compound, symmetry, system, method, remark, result, observed
Ti3Pt3Ge2Si, "P3m1, trigonal", -, PET-OMat-S (machine-learned potential), -, elastic constant C44 52.63 GPa, -
NaAlSSe, "R3m, rhombohedral", -, DFT-LDA, -, bulk modulus B 61 GPa, -
InAlSeTe, -, nanosheet, revPBE+D3, doubtful, ionization energy 4.7 eV, -
molybdenum chromium nitride Mo3CrN4, "P-6m2, hexagonal", -, r²SCAN, doubtful, average volume per atom 9 Å³ per atom, -
Cd4ZnS2Se3, "Imm2, orthorhombic", -, GGA-PBEsol, -, hole effective mass (harmonic mean over directions) 0.213 m₀, -
beryllium magnesium oxide BeMgO2, "P3m1, trigonal", -, GGA-PBE, -, lattice parameter a 3.031 angstrom; lattice parameter c 4.845 angstrom, -
CsCu2Br3, Cmcm, "neutral Cu-on-Br antisite (4-fold site), 24-atom cell, from the pure elements", GGA-PBE, -, E_f 2.6 eV, -
gallium aluminum arsenide Ga3AlAs4, "Cm, monoclinic", "(010) slab, film thickness 6.1 Å", PBE+D3(BJ), -, ionization energy 5.4 eV, -
GeSb2Te4, R-3m, "neutral Te vacancy (next to 3 Ge and 3 Te), 28-atom cell, from the pure elements", MACE-MPA-0 (machine-learned potential), -, E_f 0.2 eV, -
Ga4Se3S, P3m1, "neutral S interstitial, under -2.4% of biaxial strain in the (0001) plane, 32-atom cell, from the pure elements", PBE+D4, doubtful: it includes the strain energy of another functional's geometry, E_f 1.4 eV, -
VFe intermetallic, "Pm-3m, cubic", -, DFT-LDA, -, density of states within about 0.2 eV of the Fermi energy 1.503 states/eV per atom; ⟨v_F⟩ 2.527 10⁵ m/s; spin polarization near E_F 58.66 %; largest atomic spin magnetic moment 0.773 μB, "ordered moment = 1.14 μB (CsCl type, ordered, for Fe, approximate, derived from sublattice moments of 80% ordered sample)"
silver indium telluride (AgInTe2), "P-4m2, tetragonal", -, GGA-PBE, -, bulk modulus B 38 GPa, "AgInTe2 (chalcopyrite, I-42d): bulk modulus = 29.6 GPa"
NaBiSSe, "R3m, rhombohedral", -, SevenNet-0 (machine-learned potential), -, average volume per atom 26 Å³ per atom, -
LiMgAs, P4/nmm, "(100) surface, 11.8 Å film", HSE, -, calculated energy band gap 0.2 eV, -
cobalt aluminide (CoAl), "C2/m, monoclinic", "(001) slab, film thickness 7.8 Å", r²SCAN, -, calculated energy band gap 0.0 eV, "bulk CoAl (Pm-3m): band gap = 0 eV (metallic, no gap)"
2H-MoSe2, P63/mmc, "Sb substituting for Mo, under +3% of biaxial strain in the (0001) plane, 1 in 8", DFT-LDA, doubtful: it includes the strain energy of another functional's geometry, substitutional energy 4.1 eV, -
Li4MgZnSiGeO8, "Pm, monoclinic", -, SevenNet-0 (machine-learned potential), -, formation energy from the elements -2.3 eV/atom, -
altaite (lead telluride), -, -, GW (G₀W₀@PBE), -, calculated energy band gap 1.1 eV, band gap = 0.32 eV (direct)
D03 Fe3Co, Fm-3m, "(110) surface, 8.0 Å film", r2SCAN+rVV10, doubtful: it includes the strain energy of another functional's geometry, surface energy 2.9 J m-2, -
silver tantalum niobium oxide Ag2TaNbO6, "C2, monoclinic", -, SevenNet-0 (machine-learned potential), -, elastic Debye temperature θ_D 215.9 K, -
GeSiCSn, "R3m, rhombohedral", "(11-20) slab, film thickness 5.6 Å", GGA-PBE, -, density of states within about 0.2 eV of the Fermi energy 0.507 states/eV per atom, -
galena (lead sulfide), "Fm-3m, cubic", "(001) slab, film thickness 8.8 Å", GGA-PBEsol, -, ionization energy 4.4 eV, PbS (Fm-3m): ionisation energy = 5 eV (photoemission threshold)
Fe2RuCo3Ni6 intermetallic, "Cm, monoclinic", -, MACE-MPA-0 (machine-learned potential), -, average volume per atom 11 Å³ per atom, -
Mg2Ni, I4/mcm, "(101) surface, 7.9 Å film", DFT-LDA, -, work function φ 3.9 eV, -